tetragonal Au₄CuSc (space group P4/mmm, no. 123)
functional: r2SCAN meta-GGA
electronic density of states N(EF) with SO coupling: 0.36 per eV per atom

orthorhombic Au₉Mg₃Y₂ (space group C222, no. 21)
functional: r2SCAN meta-GGA
minimum Mg–Au interatomic distance: 2.72 Å
shortest Mg–Mg distance: 2.72 Å
shortest Au–Au distance: 2.80 Å
minimum Y–Au interatomic distance: 2.98 Å

tetragonal AuNiMg₂N (space group P4/mmm, no. 123)
functional: r2SCAN meta-GGA
ε2 at 3 eV excluding the intraband (Drude) term: 8.9
ε2 at 5 eV excluding the intraband (Drude) term: 5.5

triclinic C₂₁H₁₅NO₃ (space group P1̄, no. 2)
functional: r²SCAN+rVV10
average Bader volume of C: 10.1 Å³
average Bader volume of H: 6.3 Å³
average Bader volume of O: 15.4 Å³
average Bader volume of N: 15.7 Å³

cubic GaRhCoSc (space group F4̄3m, no. 216)
functional: r2SCAN meta-GGA
net spin moment: 0.00 Bohr magnetons per atom

tetragonal PdNi₂Sc₃ (space group P4/mmm, no. 123)
functional: r2SCAN meta-GGA
minimum Sc–Ni interatomic distance: 2.73 Å
minimum Sc–Pd interatomic distance: 2.83 Å

Ag2GaAl (space group R3m)
functional: r2SCAN meta-GGA
lightness in the CIE L*a*b* color space: 90
a*: 1
CIELAB yellow-blue coordinate b*: -1
chroma C*: 1

monoclinic UCs₂Cl₇ (space group C2/c, no. 15)
functional: r²SCAN+U
heat of formation: -2.04 eV/atom